Q: What does hybrid DFT (HSE06) give for Zn2SnSiN4 (space group Pmn21)?
A: The computed minimum direct band gap is 2.59 eV, the mass density is 5.90 g cm⁻³ and the energy above the convex hull of competing phases is 34 meV/atom.

Q: What does DFT (r2SCAN) give for Sr2EuAs4 (space group Fdd2) (remark: the magnetic order is undecided)?
A: The maximum local moment m_max is 6.79 μB, the net magnetization is 0.42 T, the abs((N_↑ − N_↓)/(N_↑ + N_↓)) at EF is 94 % and the energetic preference for ferromagnetism over the lowest-lying alternative ordering is 2 meV per magnetic atom.

Q: What does DFT (r2SCAN) give for MnGa2 (space group P4/mmm)?
A: The ΔHf is -0.16 eV atom⁻¹.

Q: What does diffusion Monte Carlo on cohesion (with LDA's fixed nodes) give for gamma-TeO2 (space group P2_12_12_1)?
A: The diffusion Monte Carlo cohesive energy is 3.49 eV atom⁻¹.
Experiment gives TeO2 (P41212) a cohesive energy of 3.57 eV per atom (heats of formation).

Q: What does AFQMC on cohesion (against r2SCAN) give for Sc2GeTe4 (space group C2/m)?
A: The change in cohesive energy on going from DFT to auxiliary-field QMC is -0.01 eV atom⁻¹.

Q: What does DFT (r2SCAN) give for 24R-SiC (space group R3m)?
A: The mass density is 3.22 g cm⁻³, the energy above the convex hull of competing phases is -300 meV/atom and the E_coh is 6.44 eV atom⁻¹.
In the lab, SiC (phase not stated) shows a cohesive energy of 283 kcal/mol (heat of vaporization). In the lab, SiC (α, P63mc) shows a density of 3.214 g/cm³.

Task: estimate the DFT (r2SCAN) result for Nb10C7 (space group C2/m).
Answer: mass density 7.60 g cm⁻³, energy above the convex hull of competing phases 48 meV/atom, E_coh 7.53 eV atom⁻¹ and N(EF) 0.34 per eV per atom

Q: What does DFT (PBEsol) give for a (1 1 0) slab of A15 Cr3Ge (without spin polarization)?
A: The surface formation energy is 3.10 J/m².